Calculated properties

the gas-phase dissociative electron attachment e⁻ + WCp2H → WCp2⁻ + H by r²SCAN-D4//ωB97X-D3(BJ) (remark: not checked against measurements) => thermodynamic threshold (T = 0 K) 2.68 eV
isolated system of one neutral lithium atom and one neutral ruthenium atom, lowest state found, head-on (180° c.m. scattering), c.m. energies by scalar-relativistic CCSD(T) (remark: not checked against measurements) => internuclear separation at closest approach for E = 1000 eV 0.3199 angstrom, internuclear separation at closest approach for E = 3000 eV 0.1861 angstrom
amorphous InGaZnO4, Zn atom (bonded to 4 O; 3.39 Å from the defect) at an O vacancy holding one H (charge +1; as H on metal; the missing O was bonded to 1 In, 1 Ga and 2 Zn; nearest metals Ga at 2.0 Å, Zn at 2.2 Å, Zn at 2.4 Å, In at 3.0 Å and Ga at 3.1 Å) by r2SCAN meta-GGA (remark: not checked against measurements; a learned potential made the glass; without the cell's charged background, about 0.2 eV higher per unit of positive charge; with the core hole its sign may differ) => initial-state Zn 1s binding energy relative to the average for zinc in the defect-free film 0.37 eV, defect-induced initial-state shift in the Zn 1s binding energy of the same atom 0.15 eV
the gas-phase reaction Al(dmap)Cl2 → Al(CH3)Cl2 + CH3N(CH3)CH2CHO, dmap: 1-dimethylamino-2-propoxide by r²SCAN-D4//PBE0-D3(BJ) (remark: the same calculation in ωB97M-V missed its lab check on main-group barriers; the saddle lies below the separated products) => enthalpy of activation at 298 K for a single step 268.1 kJ mol⁻¹
Si dangling bond back-bonded to three O atoms near the Si(001)/SiO2 interface, model 2, 2.6 Å into the amorphous SiO2 from interface 1, total charge 0, reaction: Si• + H2 → Si-H + H by LC-ωPBE + transition-state theory with a kT/h prefactor (remark: one path at one site in one model; the products have a lower arrangement; the same calculation in HSE06 missed its lab check) => log10(k_rev/s⁻¹) with zero-point energy correction at 125 °C 8.7, log10(k_rev/s⁻¹) with zero-point energy correction at 400 °C 10.6
monoclinic hafnium dioxide, molybdenum interstitial (Mo_i), spin magnetic moments of 1 and 2 μB in charge states +3 and +2, respectively, metastable in charge state +2 by r2SCAN meta-GGA (remark: a lower electronic state was found; such values missed their lab check) => PL band width W(0 K) for electron capture by the +3 state 0.43 eV
the reaction SiHI3* → SiI3* + H* on Ni/Si-terminated NiSi(111) by RPBE//rev-vdW-DF2 (remark: further bonds break past the saddle; the reactant is unbound in this method, so this means little) => activation energy (E_a) relative to the adsorbed reactant state 0.19 eV
interstitial H in amorphous In-Ga-Zn-O with an In:Ga:Zn atomic ratio of 2:1:2, charge -1, hydroxyl O bonded to In at 2.06 and 2.12 Å, next O at 1.57 Å from H by r2SCAN meta-GGA (remark: a learned potential made the glass; this method's wavenumbers just missed their lab check) => O-H stretching mode frequency (harmonic) 2980 cm⁻¹, R_O-H 0.999 angstrom, Bader atomic charge of H 0.63 e
electron-induced dipolar dissociation of gaseous CuHF into H⁻ and CuF⁺ by CCSD(T)//ωB97X-D3(BJ) (remark: not checked against measurements) => thermodynamic threshold (T = 0 K) 11.63 eV
perovskite (BaTiO3)_8 containing 4 substitutional Ca at Ba positions, one SQS realization, cell and positions fully optimized at 0 GPa, Pmm2, axes a_pc ≤ b_pc ≤ c_pc by DFT-LDA (remark: the same calculation in r2SCAN+rVV10 missed its lab check; the perovskite cell's tilts and polarity may come from its cation order; the cell is polar, so this may be a frozen ferroelectric's response) => soft-mode frequency along the a axis 86 cm⁻¹, soft-mode frequency along the b axis 41 cm⁻¹, wavenumber of the soft transverse optical phonon polarised along c 168 cm⁻¹, relative weight of the soft mode in the phonon part of the permittivity (E ∥ a) 0.35, fraction of the b-axis ionic permittivity due to the soft mode 0.74, soft-mode fraction of the ionic dielectric constant along c 0.13
amorphous indium gallium zinc oxide with an atomic ratio of In:Ga:Zn = 3:2:1, O atom (bonded to 2 In and 1 Ga; 3.90 Å from the defect) at interstitial H (charge +1; as a hydroxyl; nearest metals Ga at 2.4 Å, In at 2.6 Å, Zn at 2.6 Å, Ga at 2.8 Å and In at 3.1 Å) by LAK on r²SCAN geometries (remark: such values missed their lab check; a learned potential made the glass) => C_Q(¹⁷O) 4.43 MHz
bare Ru(0001), reaction Ru(tmm)(CO)3 → C7H5O3Ru* + H* (by C-H scission; Ru(tmm)(CO)3 = tricarbonyl(trimethylenemethane)ruthenium) at a full inhibitor layer of trimethylamine (bound by NMe3 → C3H8N* + ½ H2; 3.2 per nm²), less one molecule per cell,, 1.57 nm² cell by rev-vdW-DF2//r²SCAN+rVV10 (remark: not checked against measurements; other bonds change too; the top may be a constrained point on the way into the layer) => TS energy relative to separated reactants -0.22 eV, inhibitor-induced shift in transition-state energy (inhibited minus uninhibited surface, each at its best site) 2.82 eV
the gas-phase reaction NbF5(OH2) → NbF5 + H2O by a collision-limit estimate on r²SCAN-D4//PBE0-D3(BJ) (remark: not checked against measurements) => log10 of an upper bound on the high-pressure rate constant in s⁻¹ at 200 °C 8.0, log10 of an upper bound on the high-pressure rate constant in s⁻¹ at 300 °C 9.4, log10 of an upper bound on the high-pressure rate constant in s⁻¹ at 400 °C 10.4
gas-phase dissociative attachment (e + B(CF3)Cl2 → CF3 + BCl2⁻) by r²SCAN-D4//ωB97X-D3(BJ) (remark: not checked against measurements) => thermodynamic threshold (T = 0 K) 2.84 eV
Mo (molybdenum) (Im-3m), substitutional hafnium dopant (HfMo) by r2SCAN meta-GGA => Ω_rel (supercell size: 216 sites) 4.2 Å3, nearest defect atom–Mo distance 2.78 angstrom, QTAIM charge of the Hf defect atom 1.18 e
α-Al2O3 (R-3c), P on Al's site, charge -4, atom: Al with 3 O at 1.79 to 1.80 Å and 1 P at 2.23 Å, 2.2 Å from the defect by PBEsol ΔSCF on r²SCAN geometries (remark: such values missed their lab check, which had only other elements) => Al 2p binding energy shift with respect to the pristine bulk -2.32 eV
4H-carborundum, titanium-vacancy pair (TiSi–VC), hexagonal C site plus cubic (k) Si site, M(q = -1) = 1 μ_B, M(q = -2) = 0 μ_B by HSE06 hybrid DFT (remark: such values missed their lab check) => E_rel (q = -1, from the q = -2 geometry) 0.43 eV, Huang–Rhys factor in charge state -1, starting from the geometry of charge state -2 7.9, effective vibrational quantum ħΩ at charge -1 along the generalized coordinate Q between charge states -1 and -2 48 meV, E_rel (q = -2, from the q = -1 geometry) 0.43 eV, Huang–Rhys factor in charge state -2, starting from the geometry of charge state -1 7.6, effective vibrational quantum ħΩ at charge -2 along the generalized coordinate Q between charge states -1 and -2 49 meV
the gas-phase reaction TiCl3(NEt2) → TiCl2(NEt2) + Cl by a collision-limit estimate on ωB97M-V//PBE0-D3(BJ) (remark: not checked against measurements) => log10 of an upper bound on the high-pressure rate constant in s⁻¹ at 200 °C -25.7, log10 of an upper bound on the high-pressure rate constant in s⁻¹ at 300 °C -18.2, log10 of an upper bound on the high-pressure rate constant in s⁻¹ at 400 °C -13.0
Pca2_1 Hf0.5Zr0.5O2 (001) slab in vacuum (6 cation layers), slab with 1 HCl taken up per side in a 26 Å² cell, c as the polar axis, Hf planes alternating with Zr planes, positive/negative faces defined as cut by r²SCAN+rVV10 (remark: not checked against measurements; the film left that phase as it relaxed, and what it became depends on the search) => mean bond length of Cl bound to 1 cation (at the polarization's negative face) 2.47 Å, mean Bader charge of Cl bound to 1 cation (at the polarization's negative face) -0.65 e, average metal–oxygen bond distance for O bonded to 2 cations at the negatively poled surface 1.94 angstrom, average net Bader charge of O with 2 cation neighbors at the P− surface -1.18 e, average metal–oxygen bond distance for O bonded to 4 cations at the negatively poled surface 2.20 angstrom, average net Bader charge of O with 4 cation neighbors at the P− surface -1.37 e
a-In-Zn-O (cation ratio In:Zn = 1:1), O atom (bonded to 3 In at 2.05 to 2.12 Å), melt-quench model no. 4, without defects by HSE06 on r²SCAN geometries (remark: such values missed their lab check; a learned potential made the glass) => C_Q(¹⁷O) 5.74 MHz
SnO2 (P42/mnm) with P on 4.17% of the Sn sites (1.1×10²¹ cm⁻³), periodic array of neutral dopants, at the undoped r2SCAN lattice, no spin-orbit coupling by LAK on r²SCAN geometries (remark: the same calculation in HSE06 missed its lab check) => Burstein–Moss shift ΔE_BM (undoped host, rigid bands, same electron concentration) 1.445 eV, optical effective mass m*_opt from rigidly filling the undoped host's conduction band with as many electrons 0.408 m₀, unscreened intraband plasma energy ħω_p of the dopant-free host with the Fermi level rigidly shifted to the same electron density 1.97 eV
Si (elemental silicon), substitutional tungsten dopant (WSi), charge state 0, 2 unpaired spins by PBEsol (partly with r²SCAN force constants) + T-matrix and Boltzmann transport (remark: the same calculation in r2SCAN missed its lab check; leaves out scattering by the defect's spin or reorientation; from a small supercell, whose images affect the defect strongly) => n_defect for a 10% reduction in κ_L at room temperature 1.3e+18 per cm³, n_defect for a 50% reduction in κ_L at room temperature 3.9e+19 per cm³
cyclo[CH2CH2CH2CHCH] adsorbed on Mo/Si-terminated tetragonal MoSi2(110) by optB88-vdW//rev-vdW-DF2 (remark: the same calculation in rev-vdW-DF2 missed its lab check on binding energies) => free energy of adsorption with harmonic vibrational contributions at 200 °C and 10 Pa 0.23 eV, free energy of adsorption with harmonic vibrational contributions at 300 °C and 10 Pa 0.51 eV, free energy of adsorption with harmonic vibrational contributions at 400 °C and 10 Pa 0.80 eV
amorphous indium gallium zinc oxide with an atomic ratio of In:Ga:Zn = 4:2:3, In atom (with a share of the trapped electrons; neighbours O at 2.12, 2.13, 2.13 and 2.14 Å; nearest metal In at 2.89 Å; 2.88 Å from the defect) at interstitial H (charge -1; as a hydroxyl; nearest metals Zn at 2.4 Å, Zn at 2.4 Å, Ga at 2.5 Å, Zn at 2.6 Å and Ga at 2.8 Å) by LAK ΔSCF on r²SCAN geometries (remark: not checked against measurements; a learned potential made the glass; it may ionize in a larger cell; metals trap two of the electrons, and in HSE06 such forms are almost never as stable as charge +1; without the cell's charged background, about 0.2 eV higher per unit of positive charge) => E_B(In 3d) − ⟨E_B(In 3d, defect-free film)⟩ -0.54 eV